Computed values

At the DFT-r2SCAN level, TlCuTc$_{2}$O$_{8}$ (C2/m, monoclinic) shows an electron density of states mass of 1.5 m_e, an effective density of conduction states at 300 K of 4.7e+19 per cm³, a distance to the next conduction band of 0.27 eV, a hole mass of 2.6 m_e, a hole density of states mass of 2.6 m_e and an effective density of valence states at 300 K of 1.1e+20 per cm³.
At the r2SCAN+rVV10 level, (NH$_{4}$)$_{2}$Se$_{2}$ (Amm2, orthorhombic) shows an electron density of states mass of 0.68 m_e, an effective density of conduction states at 300 K of 1.4e+19 per cm³, a distance to the next conduction band of 2.53 eV, a hole mass of 1.6 m_e, a hole density of states mass of 2.7 m_e and an effective density of valence states at 300 K of 1.1e+20 per cm³.
At the DFT-r2SCAN level, Ti$_{2}$RuPdSb$_{2}$ (I$\bar{4}$2d, tetragonal) shows an electron density of states mass of 2.3 m_e, an effective density of conduction states at 300 K of 8.8e+19 per cm³, a distance to the next conduction band of 0.00 eV, a hole mass of 0.96 m_e, a hole density of states mass of 2.9 m_e and an effective density of valence states at 300 K of 1.2e+20 per cm³.
According to r2SCAN+rVV10, HgInSBr (P3m1, trigonal) has an electron density of states mass of 0.20 m_e, an effective density of conduction states at 300 K of 2.3e+18 per cm³, a distance to the next conduction band of 2.48 eV, a hole mass of 0.62 m_e, a hole density of states mass of 2.2 m_e and an effective density of valence states at 300 K of 8.2e+19 per cm³.
According to DFT-r2SCAN, barytocalcite barium calcium carbonate has an electron density of states mass of 2.1 m_e, an effective density of conduction states at 300 K of 7.6e+19 per cm³, a distance to the next conduction band of 0.03 eV, a hole mass of 3.0 m_e, a hole density of states mass of 3.7 m_e and an effective density of valence states at 300 K of 1.8e+20 per cm³.
At the DFT-r2SCAN level, Cm2PoO2 (I4/mmm) shows an electron density of states mass of 3.3 m_e, an effective density of conduction states at 300 K of 1.5e+20 per cm³, a distance to the next conduction band of its spin of 0.70 eV, a hole mass of 0.46 m_e, a hole density of states mass of 2.4 m_e and an effective density of valence states at 300 K of 9.5e+19 per cm³.
According to r2SCAN+rVV10, CaTc$_{2}$O$_{8}$ (P$\bar{3}$m1, trigonal) has an electron density of states mass of 3.1 m_e, an effective density of conduction states at 300 K of 1.4e+20 per cm³, a distance to the next conduction band of 0.00 eV, a hole mass of 4.9 m_e, a hole density of states mass of 14 m_e and an effective density of valence states at 300 K of 1.3e+21 per cm³.
According to DFT-r2SCAN, YAgSnS$_{3}$ (P2$_{1}$/m, monoclinic) has an electron density of states mass of 0.78 m_e, an effective density of conduction states at 300 K of 1.7e+19 per cm³, a distance to the next conduction band of 0.60 eV, a hole mass of 0.80 m_e, a hole density of states mass of 2.3 m_e and an effective density of valence states at 300 K of 8.9e+19 per cm³.
At the DFT-r2SCAN level, BaPb(SO$_{4}$)$_{2}$ (Pmc2$_{1}$, orthorhombic) shows an electron density of states mass of 1.3 m_e, an effective density of conduction states at 300 K of 3.8e+19 per cm³, a distance to the next conduction band of 0.80 eV, a hole mass of 7.5 m_e, a hole density of states mass of 6.8 m_e and an effective density of valence states at 300 K of 4.5e+20 per cm³.
According to r2SCAN+U, Ba$_{2}$V$_{3}$O$_{9}$ (P2$_{1}$, monoclinic) has an electron density of states mass of 9.1 m_e, an effective density of conduction states at 300 K of 6.9e+20 per cm³, a distance to the next conduction band of its spin of 0.17 eV, a hole density of states mass of 22 m_e, an effective density of valence states at 300 K of 2.6e+21 per cm³ and a distance to the next valence band of its spin of 1.10 eV.
According to DFT-r2SCAN, caesium hexafluorotitanate (P$\bar{3}$m1, trigonal) has an electron density of states mass of 47 m_e, an effective density of conduction states at 300 K of 8.1e+21 per cm³, a distance to the next conduction band of 0.00 eV, a hole mass of 28 m_e, a hole density of states mass of 33 m_e and an effective density of valence states at 300 K of 4.8e+21 per cm³.
According to r2SCAN+rVV10, SrPb$_{4}$Se$_{5}$ (Immm, orthorhombic) has an electron density of states mass of 1.2 m_e, an effective density of conduction states at 300 K of 3.1e+19 per cm³, a distance to the next conduction band of 0.14 eV, a hole mass of 0.25 m_e, a hole density of states mass of 0.38 m_e and an effective density of valence states at 300 K of 6e+18 per cm³.
At the r2SCAN+rVV10 level, CsAcMnTe$_{3}$ (P2$_{1}$/m, monoclinic) shows an electron density of states mass of 1.4 m_e, an effective density of conduction states at 300 K of 4.2e+19 per cm³, a distance to the next conduction band of its spin of 0.17 eV, a hole mass of 0.93 m_e, a hole density of states mass of 2.3 m_e and an effective density of valence states at 300 K of 8.8e+19 per cm³.
According to DFT-r2SCAN, Li10N3Cl (P-6m2) has an electron density of states mass of 0.42 m_e, an effective density of conduction states at 300 K of 6.8e+18 per cm³, a distance to the next conduction band of 1.39 eV, a hole mass of 2.7 m_e, a hole density of states mass of 3.6 m_e and an effective density of valence states at 300 K of 1.7e+20 per cm³.
At the r2SCAN+U level, PbMn$_{3}$(CO$_{3}$)$_{4}$ (R32, rhombohedral) shows an electron density of states mass of 4.4 m_e, an effective density of conduction states at 300 K of 2.3e+20 per cm³, a distance to the next conduction band of its spin of 0.00 eV, a hole mass of 4.9 m_e, a hole density of states mass of 5.6 m_e and an effective density of valence states at 300 K of 3.3e+20 per cm³.
According to r2SCAN+U, BaSmFe$_{2}$O$_{5}$ (P4/mmm, tetragonal) has an electron density of states mass of 8.6 m_e, an effective density of conduction states at 300 K of 6.3e+20 per cm³, a distance to the next conduction band of its spin of 0.46 eV, a hole mass of 1.7 m_e, a hole density of states mass of 7.2 m_e and an effective density of valence states at 300 K of 4.8e+20 per cm³.
At the r2SCAN+rVV10 level, C$_{12}$H$_{10}$Cl$_{2}$N$_{6}$S$_{2}$Zn (C2/c, monoclinic) shows an electron density of states mass of 4.6 m_e, an effective density of conduction states at 300 K of 2.4e+20 per cm³, a distance to the next conduction band of 0.00 eV, a hole mass of 4.0 m_e, a hole density of states mass of 5.6 m_e and an effective density of valence states at 300 K of 3.3e+20 per cm³.
According to DFT-r2SCAN, spinel cobalt(II,III) sulfide has an electron density of states mass of 5.5 m_e, an effective density of conduction states at 300 K of 3.2e+20 per cm³, a distance to the next conduction band of its spin of 0.00 eV, a hole mass of 1.2 m_e, a hole density of states mass of 8.5 m_e and an effective density of valence states at 300 K of 6.2e+20 per cm³.
At the DFT-r2SCAN level, K$_{2}$LiAl$_{3}$F$_{12}$ (R$\bar{3}$m, rhombohedral) shows an electron density of states mass of 0.60 m_e, an effective density of conduction states at 300 K of 1.2e+19 per cm³, a distance to the next conduction band of 2.76 eV, a hole mass of 7.8 m_e, a hole density of states mass of 21 m_e and an effective density of valence states at 300 K of 2.4e+21 per cm³.
At the DFT-r2SCAN level, Cu$_{2}$MgSn$_{3}$S$_{8}$ (R$\bar{3}$m, rhombohedral) shows an electron density of states mass of 0.19 m_e, an effective density of conduction states at 300 K of 2.1e+18 per cm³, a distance to the next conduction band of 0.03 eV, a hole mass of 1.1 m_e, a hole density of states mass of 6.1 m_e and an effective density of valence states at 300 K of 3.8e+20 per cm³.
According to DFT-r2SCAN, Nd(OH)Se (P2$_{1}$/m, monoclinic) has an electron density of states mass of 2.2 m_e, an effective density of conduction states at 300 K of 8.2e+19 per cm³, a distance to the next conduction band of 0.43 eV, a hole mass of 0.99 m_e, a hole density of states mass of 1.7 m_e and an effective density of valence states at 300 K of 5.6e+19 per cm³.
According to r2SCAN+rVV10, Na$_{2}$ZnGeSe$_{4}$ (I$\bar{4}$, tetragonal) has an electron density of states mass of 0.27 m_e, an effective density of conduction states at 300 K of 3.6e+18 per cm³, a distance to the next conduction band of 1.46 eV, a hole mass of 0.66 m_e, a hole density of states mass of 0.69 m_e and an effective density of valence states at 300 K of 1.4e+19 per cm³.
According to DFT-r2SCAN, Ag2SeO4 (Fddd) has an electron density of states mass of 0.36 m_e, an effective density of conduction states at 300 K of 5.5e+18 per cm³, a distance to the next conduction band of 3.65 eV, a hole mass of 4.0 m_e, a hole density of states mass of 8.5 m_e and an effective density of valence states at 300 K of 6.2e+20 per cm³.
According to r2SCAN+rVV10, K3Pb2US6 (C2/m) has an electron density of states mass of 2.8 m_e, an effective density of conduction states at 300 K of 1.2e+20 per cm³, a distance to the next conduction band of its spin of 0.00 eV, a distance to the conduction bottom of the other spin of 0.32 eV, a hole density of states mass of 23 m_e and an effective density of valence states at 300 K of 2.8e+21 per cm³.
According to r2SCAN+rVV10, Sr$_{2}$ZrSe$_{4}$ (Pbam, orthorhombic) has an electron density of states mass of 1.4 m_e, an effective density of conduction states at 300 K of 4e+19 per cm³, a distance to the next conduction band of 0.00 eV, a hole mass of 0.66 m_e, a hole density of states mass of 0.65 m_e and an effective density of valence states at 300 K of 1.3e+19 per cm³.
According to r2SCAN+rVV10, C8H18N4O5 (C2) has an electron density of states mass of 1.9 m_e, an effective density of conduction states at 300 K of 6.5e+19 per cm³, a distance to the next conduction band of 0.12 eV, a hole mass of 10 m_e, a hole density of states mass of 12 m_e and an effective density of valence states at 300 K of 1e+21 per cm³.
At the DFT-r2SCAN level, kalsilite (KAlSiO$_{4}$) (P6$_{3}$, hexagonal) shows an electron density of states mass of 0.50 m_e, an effective density of conduction states at 300 K of 8.9e+18 per cm³, a distance to the next conduction band of 1.90 eV, a hole mass of 3.0 m_e, a hole density of states mass of 5.1 m_e and an effective density of valence states at 300 K of 2.9e+20 per cm³.
At the DFT-r2SCAN level, Ba$_{2}$(CO$_{3}$)F$_{2}$ (Pbcn, orthorhombic) shows an electron density of states mass of 1.2 m_e, an effective density of conduction states at 300 K of 3.3e+19 per cm³, a distance to the next conduction band of 0.12 eV, a hole mass of 8.4 m_e, a hole density of states mass of 8.9 m_e and an effective density of valence states at 300 K of 6.7e+20 per cm³.
According to DFT-r2SCAN, CsCmMo$_{2}$O$_{8}$ (Pccm, orthorhombic) has an electron density of states mass of 4.2 m_e, an effective density of conduction states at 300 K of 2.2e+20 per cm³, a distance to the next conduction band of its spin of 0.02 eV, a hole mass of 12 m_e, a hole density of states mass of 10 m_e and an effective density of valence states at 300 K of 8.1e+20 per cm³.
At the r2SCAN+rVV10 level, C$_{7}$H$_{5}$MgNO$_{5}$ (P2$_{1}$/c, monoclinic) shows an electron density of states mass of 8.8 m_e, an effective density of conduction states at 300 K of 6.6e+20 per cm³, a distance to the next conduction band of 0.00 eV, a hole mass of 5.1 m_e, a hole density of states mass of 6.5 m_e and an effective density of valence states at 300 K of 4.1e+20 per cm³.
According to DFT-r2SCAN, K$_{6}$Cu$_{2}$O$_{5}$ (C2/m, monoclinic) has an electron density of states mass of 14 m_e, an effective density of conduction states at 300 K of 1.4e+21 per cm³, a distance to the next conduction band of its spin of 0.00 eV, a hole mass of 3.8 m_e, a hole density of states mass of 10 m_e and an effective density of valence states at 300 K of 8.4e+20 per cm³.
At the r2SCAN+rVV10 level, Ba$_{2}$CuO$_{2}$I (P2$_{1}$/m, monoclinic) shows an electron density of states mass of 1.8 m_e, an effective density of conduction states at 300 K of 6.2e+19 per cm³, a distance to the next conduction band of 0.00 eV, a hole mass of 17 m_e, a hole density of states mass of 15 m_e and an effective density of valence states at 300 K of 1.4e+21 per cm³.